With r²SCAN, we obtain for Ag6Cu3AlIn2 in C2/m a formation energy per atom of 0.02 eV/atom.
Calculations on AlB6As7 in R3 with SOGGA yield a formation energy per atom of 0.03 eV/atom.
Calculations on Ca4Ti3O10 in I4/mmm with MACE-MPA-0 (machine-learned potential) yield a formation energy per atom of -3.23 eV/atom. As measured, Ca4Ti3O10 (Pbca) has a formation enthalpy of -3.4536 eV/atom (298 K).
Calculations on Cu3Pb3Se5Te in P3m1 with MS0 (remark: doubtful: it includes the strain energy of another functional's geometry) yield a formation energy per atom of -0.13 eV/atom.
With WC, we obtain for Co2InAg3Au4 in Amm2 (remark: not the ground state; doubtful: it includes the strain energy of another functional's geometry) a formation energy per atom of 0.09 eV/atom.
Calculations on Y6IrTeSe in P-62c with GGA-PBEsol yield a formation energy per atom of -0.92 eV/atom.
With LDA, we obtain for Ca4AgSnN2 in Amm2 (remark: doubtful: it includes the strain energy of another functional's geometry) a formation energy per atom of -1.01 eV/atom.
Calculations on CoAuAgIn in I-4m2 with GGA-PBEsol yield a formation energy per atom of 0.12 eV/atom.